| formula | case | theory | remark | ΔE_rxn of the conversion [eV] |
|---|---|---|---|---|
| bare bixbyite-type In₂O₃(111) | reaction In* + GeCl4(g) → [1 Ge in In's place, with 1 Cl adsorbed]* + InCl3(g) at a top In atom (originally bonded to 5 O), 1.78 nm² surface cell | r²SCAN+rVV10 | not checked against measurements | -0.83 |
| clean β-Ga₂O₃(010) | reaction Ga* + SiF4(g) → [1 Si in Ga's place, with 1 F adsorbed]* + GaF3(g) at a top Ga atom (originally bonded to 3 O), 1.37 nm² surface cell | RPBE//r²SCAN+rVV10 | not checked against measurements; the surface is metastable, as it has a lower form | 0.17 |
| clean (1̄11) facet of m-ZrO₂ | reaction Zr* + NbF5(g) → [1 Nb in Zr's place, with 1 F adsorbed]* + ZrF4(g) at a top Zr atom (originally bonded to 6 O), 1.33 nm² surface cell | RPBE//r²SCAN+rVV10 | not checked against measurements | -0.52 |
| clean Cu₂O(111) surface | reaction Cu* + SiCl4(g) → [1 Si in Cu's place, with 3 Cl adsorbed]* + CuCl(g) at a top Cu atom (originally bonded to 1 O), 1.24 nm² surface cell | HSE06-D3(BJ)//r²SCAN+rVV10 | not checked against measurements | -3.84 |
| bare MgO(100) | reaction Mg* + WCl6(g) → [1 W in Mg's place, with 4 Cl adsorbed]* + MgCl2(g) at a top Mg atom (originally bonded to 5 O), 1.41 nm² cell | rev-vdW-DF2//r²SCAN+rVV10 | not checked against measurements | -1.71 |
| clean α-Al₂O₃(0001) | reaction Al* + WCl6(g) → [1 W in Al's place, with 3 Cl adsorbed]* + AlCl3(g) at a top Al atom (originally bonded to 3 O), 1.37 nm² surface cell | ωB97M-V//r²SCAN+rVV10 | not checked against measurements; the new atom lies far from the old one's site | -3.67 |
| bare (110) surface of rutile TiO₂ | reaction Ti* + WCl6(g) → [1 W in Ti's place, with 2 Cl adsorbed]* + TiCl4(g) at a top Ti atom (originally bonded to 5 O), 1.15 nm² surface cell | RPBE//r²SCAN+rVV10 | not checked against measurements; sensitive to the slab's thickness | -0.49 |
| amorphous SiO₂ with 1.4 free OH groups per square nanometre | reaction Si* + ZrCl4(g) → [1 Zr in Si's place]* + SiCl4(g) at a top Si atom (originally bonded to 4 O), 1.45 nm² surface cell | r²SCAN+rVV10 | not checked against measurements; one patch of a glass that a learned potential made; the site is in a strained three-membered ring; the surface is metastable, as it has a lower form | 0.93 |
| clean α-Fe₂O₃(011̄2) | reaction Fe* + AlCl3(g) → [1 Al in Fe's place]* + FeCl3(g) at a top Fe atom (originally bonded to 5 O), 1.35 nm² surface cell | ωB97M-V//r²SCAN+rVV10 | not checked against measurements | -0.65 |
| unfunctionalized hexagonal La₂O₃(0001) | reaction La* + SiCl4(g) → [1 Si in La's place, with 1 Cl adsorbed]* + LaCl3(g) at a top La atom (originally bonded to 6 O), 1.20 nm² surface cell | RPBE//r²SCAN+rVV10 | not checked against measurements | -1.40 |
| clean CuO(111) surface | reaction Cu* + WF6(g) → [1 W in Cu's place, with 4 F adsorbed]* + CuF2(g) at a top Cu atom (originally bonded to 3 O), 1.39 nm² surface cell | HSE06-D3(BJ)//r²SCAN+rVV10 | not checked against measurements; r2SCAN+rVV10 distorts this crystal's cell | -0.44 |
| bare wurtzite ZnO(10-10) | reaction Zn* + WF6(g) → [1 W in Zn's place, with 4 F adsorbed]* + ZnF2(g) at a top Zn atom (originally bonded to 3 O), 1.34 nm² cell | rev-vdW-DF2//r²SCAN+rVV10 | not checked against measurements | -0.45 |
| clean (1̄11) facet of m-HfO₂ | reaction Hf* + SiF4(g) → [1 Si in Hf's place]* + HfF4(g) at a top Hf atom (originally bonded to 6 O), 1.31 nm² surface cell | ωB97M-V//r²SCAN+rVV10 | not checked against measurements | 2.63 |
| bare (110) surface of rutile SnO₂ | reaction Sn* + 2 BBr3(g) → [2 B in Sn's place, with 2 Br adsorbed]* + SnBr4(g) at a top Sn atom (originally bonded to 5 O), 1.29 nm² surface cell | RPBE//r²SCAN+rVV10 | not checked against measurements; sensitive to the slab's thickness | -4.49 |
| bare bixbyite Y2O3(111) | reaction Y* + BF3(g) → [1 B in Y's place]* + YF3(g) at a top Y atom (originally bonded to 5 O), 1.94 nm² cell | rev-vdW-DF2//r²SCAN+rVV10 | not checked against measurements | 2.29 |
| clean NiO(100) surface | reaction Ni* + BF3(g) → [1 B in Ni's place, with 1 F adsorbed]* + NiF2(g) at a top Ni atom (originally bonded to 5 O), 1.38 nm² surface cell | RPBE//r²SCAN+rVV10 | not checked against measurements | 2.01 |